{"compound": "ferroelectric o-phase (Pca21) Hf0.5Zr0.5O2 (001) layer between two grounded Ti-terminated TiN (111) contacts", "system": "8 cation planes thick, ordered alloy, rock-salt TiN strained to fit the film, abrupt single-domain model, polarization counted from cubic fluorite, with 1 O added for each outermost cation at its top interface, polarized away from the top interface, at the interface that the polarization points away from", "method": "r2SCAN+rVV10", "remark": "not checked against measurements; the film became distorted at an interface", "N_contacts/A for O(film)–Ti(electrode) [per nm²]": 40.4, "minimum d(O–Ti) across the interface (film O, electrode Ti) [Å]": 1.90, "average O–Ti contact length (O in the film, Ti in the electrode) [Å]": 2.17, "N_contacts/A for Hf(film)–Ti(electrode) [per nm²]": 13.9, "minimum d(Hf–Ti) across the interface (film Hf, electrode Ti) [Å]": 3.11, "average Hf–Ti contact length (Hf in the film, Ti in the electrode) [Å]": 3.54}